Simulation summary

DFT (PBE) predicts that B4 Co2 Fe1 Ni1 (Pm) has a shortest distance from Ni to its first shell of neighbours of 2.101 Å and a longest distance from Ni to its first shell of neighbours of 2.178 Å.
DFT (PBEsol) predicts that Fe3 Ni1 P4 (Pm) has a shortest distance from Ni to its first shell of neighbours of 2.213 Å and a longest distance from Ni to its first shell of neighbours of 2.746 Å.
DFT (PBE) gives Ag3 In3 Ni4 (P2/m) a shortest distance from Ni to its first shell of neighbours of 2.587 Å and a longest distance from Ni to its first shell of neighbours of 2.934 Å.
DFT (PBE) predicts that PtNiCu2 (C2/m) has a shortest distance from Ni to its first shell of neighbours of 2.568 Å and a longest distance from Ni to its first shell of neighbours of 2.675 Å.
DFT (PBEsol) gives Ni1 Ru1 Si2 (P21) a shortest distance from Ni to its first shell of neighbours of 2.353 Å and a longest distance from Ni to its first shell of neighbours of 2.881 Å.
DFT (PBEsol) predicts that ordered NiGe0.25Si0.75 (Pm) has a shortest distance from Ni to its first shell of neighbours of 2.261 Å and a longest distance from Ni to its first shell of neighbours of 2.767 Å.
DFT (PBEsol) gives PdNiGe2 (P21/m) a shortest distance from Ni to its first shell of neighbours of 2.327 Å and a longest distance from Ni to its first shell of neighbours of 2.887 Å.
DFT (PBE) gives Ge1 Ni1 Pt1 Si1 (Pm) a shortest distance from Ni to its first shell of neighbours of 2.286 Å and a longest distance from Ni to its first shell of neighbours of 2.910 Å.